First-principles data

compound & symmetry & system & method & strain energy per atom [meV/atom] & average of the two in-plane principal stresses (tension taken as positive) [GPa] \\
\hline
AsB$_5$N$_3$P & No. 44 & ε$_{biax}$ = +4.5% in the (100) plane & PET-OMAD-S (machine-learned potential) & 51.69 & 20.73 \\
As$_4$Ga$_3$In$_2$Sb & No. 160 & ε$_{biax}$ = -1% in the (0001) plane & HSE06 & 2.141 & -1.329 \\